Calculated properties

r²SCAN+rVV10 with HSE06 band edges run on film of In(101) (I4/mmm) on YBO3(100) (Cmcm) (remark: this method failed a lab check: a barrier's change between two metals on one substrate) finished: n-type SBH = 2.86 eV, p-type SBH = 4.25 eV
r²SCAN with hybrid band edges run on a-In2O3 deposited on 4H-SiC (remark: a learned potential made the glass; this method failed a lab check: barrier for electrons) finished: CBM of In2O3 relative to 4H-SiC = -2.971 eV
r²SCAN+rVV10 run on MgO(100) (Fm-3m)/PbSe(100) (Fm-3m) interface finished: W_sep = 0.49 J/m^2, shortest interfacial contact distance = 3.06 Å, interface dipole Δ = 0.08 eV
r²SCAN with HSE06 band edges run on Hf5Ge3 on Si(111) finished: n-type SBH = 0.42 eV, p-type SBH = 0.70 eV
r²SCAN+rVV10 run on Rh(111) on top of C-terminated WC(0001) finished: interlayer distance at the interface = 1.50 Å
r²SCAN with HSE06 band edges run on film of HfTi on a-HfO2 (remark: a learned potential made the glass; doubtful) finished: p-type SBH = 4.305 eV
r²SCAN with HSE06 band edges run on interface between YGa2 and 6H-SiC(000-1) (remark: this method failed its lab check) finished: n-type SBH = 1.66 eV, p-type SBH = 1.25 eV
r²SCAN+rVV10 run on YSi(010) (Cmcm)/Bi2In4S9(101) (P2_1/m) interface (remark: this method failed a lab check: work of separation) finished: W_sep = 1.69 J/m^2